DFT results

LuAlC [P-3m1]; r²SCAN; magnetic moment 0.00 μB/atom
Ba3TiO5 [I4/mcm]; r2SCAN+rVV10; volume 17.4 Å³/atom
MnP-type PdGe [Pnma], wavelength: 633, thickness: 10; PBEsol, from the optical spectrum; plasma energy of the free electrons 5.04 eV
MgIn2GeO6 [R3]; r²SCAN; calculated least direct gap 2.75 eV